Crystal & System & Method & Remark & Segregation energy, E_seg, with the solute at an interstitial site in bulk Al3Sc as reference (negative for attraction) [eV] \\
\hline
B occupying an interstitial site at the coincidence boundary between Al3Sc(111) and N-terminated TiN(111) & most favourable interstitial site, a single solute atom per 0.87 nm², 1:4 in-plane cell ratio, misoriented by 0°, TiN strained -3.4%/-3.4% & DFT-r2SCAN & not checked against measurements; an idealized interface, with no sites tried inside the TiN & -0.04 \\